| formula | functional | remark | result |
|---|---|---|---|
| PbTiO3(100) (P4mm) on a CdSe(0001)A (P6_3mc) substrate | r2SCAN+rVV10 with HSE06 band edges | - | valence band lineup (PbTiO3 measured from CdSe) -0.81 eV; conduction band lineup (PbTiO3 measured from CdSe) 0.59 eV |
| Ta2Co deposited on β-Ga2O3(-201) | DFT-r2SCAN | - | interfacial energy γ -1.73 J m-2 |
| I4/mcm Ta2Ni(110) on P41212 SiO2(101) | r2SCAN+rVV10 with HSE06 band edges | this method failed a lab check: a barrier's change between two metals on one substrate | n-type Schottky barrier height 2.10 eV; p-type Schottky barrier height 5.46 eV |
| IrSn deposited on 3C-SiC(110) | r2SCAN with HSE06 band edges | this method failed its lab check | n-type Schottky barrier height 0.82 eV; p-type Schottky barrier height 1.40 eV |
| Re(0001) deposited on CaCO3(10−14) (calcite structure) | r2SCAN+rVV10 | - | interlayer distance at the interface 2.34 angstrom |
| YOF(0001) (R-3m) covered by CoAl(111) (Pm-3m) | r2SCAN+rVV10 with HSE06 band edges | this method failed a lab check: a barrier's change between two metals on one substrate | n-type Schottky barrier height 2.03 eV; p-type Schottky barrier height 4.63 eV |
| YGa2(0001) (P6/mmm)/Cu2SnTe3(101) (Imm2) interface | r2SCAN+rVV10 | - | work of separation 2.41 J m-2; shortest distance across the interface 2.54 angstrom; Φ(YGa2) − Φ(Cu2SnTe3) -1.11 eV |
| TiAl(101) deposited on YPO4(100) (zircon structure) | r2SCAN+rVV10 with HSE06 band edges | - | n-type Schottky barrier height 3.02 eV |
| PdRu/HfSiO4 gate stack | DFT-r2SCAN | a learned potential made the glass | work function Φ of the detached electrode 4.612 eV; unrelaxed work of adhesion 0.709 J m-2 |
| BaHfN2(001) (P4/nmm)/AgAlS2(101) (I-42d) interface | r2SCAN+rVV10 | - | work of separation 0.99 J m-2; shortest distance across the interface 2.05 angstrom; interface dipole potential step ΔV -2.46 eV |
| β-Al0.5In0.25Ga1.25O3/β-Al0.25Ga1.75O3 heterostructure on β-Al0.5In0.25Ga1.25O3(−201) | a dielectric-dependent hybrid + SOC | this method failed a lab check: barrier for holes | valence band lineup (β-Al0.5In0.25Ga1.25O3 measured from β-Al0.25Ga1.75O3) 0.136 eV |
| Ti3Ta/HfSiO4 gate stack | DFT-r2SCAN | a learned potential made the glass; this method failed a lab check: effective work function on HfO₂ | eWF 4.158 eV |